{"formula": "NaYO2", "sg": "C2/c", "xc": "r2SCAN meta-GGA", "magnetic moment [μ_B/atom]": 0.0}
{"formula": "C2Tb3Th", "sg": "No. 166", "xc": "r2SCAN+rVV10", "remark": "4f moments left out", "magnetic moment [μ_B/atom]": 0.2}
{"formula": "O4TiV", "sg": "No. 20", "xc": "r2SCAN+U", "magnetic moment [μ_B/atom]": 0.2}
{"formula": "C2Nb5", "sg": "No. 15", "xc": "r2SCAN meta-GGA", "magnetic moment [μ_B/atom]": 0.0}